{"formula": "monoclinic V₂GaAlO₈", "sg": "No. 12", "xc": "DFT-HSE06", "theoretical direct band gap [eV]": 4.937}
{"formula": "cubic RuTiLiP", "sg": "No. 216", "xc": "M08-SO", "theoretical direct band gap [eV]": 4.860}
{"formula": "cubic RhMgNaH₆", "sg": "No. 216", "xc": "TPSSh", "theoretical direct band gap [eV]": 4.551}
{"formula": "Ge6SSeTe4", "sg": "P3m1", "case": "-3% biaxial strain in the (0001) plane", "xc": "rVV10", "remark": "doubtful: the gap is so narrow that the bands may be crossed or inverted", "theoretical direct band gap [eV]": 0.762}
{"formula": "alpha-B", "sg": "R-3m", "xc": "HSE12s", "theoretical direct band gap [eV]": 2.358, "measured": "B (amorphous): smallest direct gap 1.38 eV (film, from spectral dependence of imaginary permittivity, optical constants)"}
{"formula": "monoclinic Zn₂SrRbKSe₄", "sg": "No. 8", "xc": "DFT-HSE06", "theoretical direct band gap [eV]": 2.686}
{"formula": "tetragonal SiGe", "sg": "No. 115", "case": "uniaxially strained by +3% along [100]", "xc": "DFT-PBEsol", "remark": "doubtful: the gap is so narrow that the bands may be crossed or inverted", "theoretical direct band gap [eV]": 0.157}
{"formula": "monoclinic Lu₃LaN₂Se₂F₂", "sg": "No. 8", "case": "under biaxial strain of -0.5% in the (010) plane", "xc": "DD-r2SCANH+SOC", "theoretical direct band gap [eV]": 3.314}
{"formula": "Zn2GeSiSb3P", "sg": "P1", "case": "on the lattice of Zn2GeSiSb3As", "xc": "optB88-vdW", "remark": "doubtful: the gap is so narrow that the bands may be crossed or inverted", "theoretical direct band gap [eV]": 0.144}
{"formula": "cubic GaCuC₄N₄", "sg": "No. 215", "case": "uniaxially strained by +1.5% along [111]", "xc": "DFT-PBEsol", "theoretical direct band gap [eV]": 3.302}
{"formula": "rhombohedral ZnCd₆Se₇", "sg": "No. 160", "xc": "BEEF-vdW", "theoretical direct band gap [eV]": 0.632}
{"formula": "wurtzite AlN", "sg": "No. 186", "case": "under biaxial strain of -2.25% in the (112̄0) plane", "xc": "DFT-HSE06", "theoretical direct band gap [eV]": 5.777, "measured": "unstrained AlN (wurtzite, P63mc): band gap 6.28 eV (300 K)"}
{"formula": "YInAl2N4", "sg": "I-4", "case": "+1.5% biaxial strain in the (001) plane", "xc": "DFT (LDA)", "theoretical direct band gap [eV]": 2.044}
{"formula": "tetragonal ScBaF₅", "sg": "No. 123", "case": "in the unit cell of BaYF₅", "xc": "GW (G₀W₀@PBE)", "theoretical direct band gap [eV]": 8.294}
{"formula": "LiSbO2", "sg": "C2/c", "xc": "vdW-DF2", "theoretical direct band gap [eV]": 2.421}
{"formula": "triclinic CF₅NS₂", "sg": "No. 2", "xc": "r2SCAN+D3(BJ)", "theoretical direct band gap [eV]": 3.649}
{"formula": "monoclinic ZrHfO₄", "sg": "No. 7", "case": "under biaxial strain of +0.5% in the (001) plane", "xc": "DFT-HSE06", "theoretical direct band gap [eV]": 5.826}
{"formula": "orthorhombic CuLi₄NI₂", "sg": "No. 71", "xc": "DD-r2SCANH", "theoretical direct band gap [eV]": 3.203}
{"formula": "trigonal AlGa₂BP₄", "sg": "No. 156", "xc": "DFT-HSE06", "theoretical direct band gap [eV]": 1.398}
{"formula": "cubic InAuScLi", "sg": "No. 216", "xc": "GW (G₀W₀@r2SCAN)", "theoretical direct band gap [eV]": 1.285}
{"formula": "rhombohedral ZnSnSe₂", "sg": "No. 160", "case": "external pressure of 2 GPa", "xc": "rVV10", "theoretical direct band gap [eV]": 0.649}
{"formula": "B1 PbS", "case": "ε = +3% along [110], all other strain components zero", "xc": "r2SCAN+rVV10", "theoretical direct band gap [eV]": 0.648, "measured": "unstrained PbS (rocksalt, Fm-3m): smallest direct gap 0.41 eV (300 K)"}
{"formula": "monoclinic SrAsH", "sg": "No. 11", "case": "under biaxial strain of -0.8% in the (010) plane", "xc": "DFT-r2SCAN", "theoretical direct band gap [eV]": 1.011}
{"formula": "tetragonal SnSc₂MgN₄", "sg": "No. 121", "xc": "evGW0@r2SCAN", "theoretical direct band gap [eV]": 3.884}